Calculated properties

With ωB97X-D3(BJ), we obtain for gaseous SI2 (name: sulfur diiodide) a zero-point energy correction of 0.055 eV.

Calculations on gaseous iPrCp⁺ (singlet, rearranged, cation of: isopropylcyclopentadienyl radical) with ωB97X-D3(BJ) yield a zero-point energy correction of 4.561 eV.